[LDA] TiSnSe4 (P2/m), two-dimensional crystal, number of layers: 1: cleavage energy = 0.3 J m-2
[PBE] cubic SnTe, neutral tellurium monovacancy (VTe), 32-atom simulation cell, Te-rich chemical potentials: E_f = 1.9 eV
[LDA] InGa2Al2As5 (Imm2): hole effective mass (harmonic mean over directions) = 0.129 mₑ, G_VRH = 39.13 GPa, aggregate Young's modulus Y (VRH) = 99.31 GPa, VRH Poisson's ratio = 0.269, empirical Vickers hardness estimate = 5.909 GPa
[HSE06] Mg3Zn2HgO6 (C2), substitutional nitrogen on the oxygen site (NO) (site 2 of 3), 1/18 substitution: computed HOMO-LUMO gap = 1.816 eV, net spin magnetic moment per cell = 1 Bohr magnetons, largest on-site spin moment = 0.549 Bohr magnetons
[vdW-DF-cx] TiSiO4 (Cmmm), (010) surface, 15.7 Å film: surface energy σ = 1.5 J m-2
[PBE] In6Al (C2/m): DOS near E_F (about ±0.4 eV) = 0.448 states/eV per atom
[PBE] Sc2AlN3 (110) surface (I4/mmm), 4.4 Å slab: ionization potential = 3.6 eV
[PBE0@PBE] AlB2P3 (110) surface (Cmc2_1), 15.5 Å slab: computed energy band gap = 2.3 eV
[PBE+rVV10L] TiO2 (Pnma), (010) surface, 9.4 Å film: electron affinity = 4.5 eV [lab value: TiO2 (phase not stated): electron affinity 4.1 eV (from conduction band minimum versus vacuum)]
[HSE03] Zn5S2Se2Te (100) surface (Imm2), 8.0 Å slab: computed direct band gap = 2.305 eV
[PBEsol] Hf2CN (R-3m), substitutional oxygen on the carbon site (OC), 1/7 substitution: DOS near E_F (about ±0.4 eV) = 0.221 states/eV per atom
[PBE] NaAg2 (Fd-3m): DOS near E_F (about ±0.4 eV) = 0.289 states/eV per atom
[PBEsol] CdSiN2 (R3m), (11-20) surface, 9.4 Å film: mean NN distance = 1.818 Å, extent of the slab's atomic coordinates along the surface normal = 8.896 Å, minimum distance between any two atoms = 1.645 Å
[PBE+D3] MgZnSiGeO6 (R3), neutral germanium monovacancy (VGe), 40 atoms per supercell, pure elements as reference (remark: doubtful: it includes the strain energy of another functional's geometry): E_f = 10.2 eV
[SevenNet-0 (machine-learned potential)] Sc2AlGaO6 (R3): B_0 = 197 GPa
[r2SCAN] PtNiAl2 (I4/mmm), neutral nickel-on-aluminum antisite defect (NiAl) (site 2 of 2), 32-atom host supercell: DOS near E_F (about ±0.4 eV) = 0.447 states/eV per atom